compound, symmetry, system, functional, N(E) within ~0.4 eV of EF [states/eV per atom]
Y3Ni2Zn, P4/mmm, "v_Ni (q = 0) center, 24 atoms per supercell", DFT-HSE06, 0.568